Calculated properties

With r2SCAN meta-GGA, we obtain for the (10-10) surface of CaCu5-type Pt5Sr (top layer half a plane of SrPt, then Pt) a surface energy of 1.66 J m⁻².